According to rev-vdW-DF2 on r²SCAN+rVV10 geometries, lone Zn atom on a substrate-free pristine 1T-SnS2 single layer (remark: the same calculation in r2SCAN+rVV10 missed its lab check) has a binding energy (at its deepest site, against the free atom, positive if bound) of 0.87 eV.
According to PBE0-D3(BJ)//ωB97X-D3(BJ), gaseous SiH3(OtBu) (name: (tert-butoxy)silane) (remark: not checked against measurements) has a vertical ionization energy of 9.82 eV and an adiabatic ionization energy of 9.30 eV.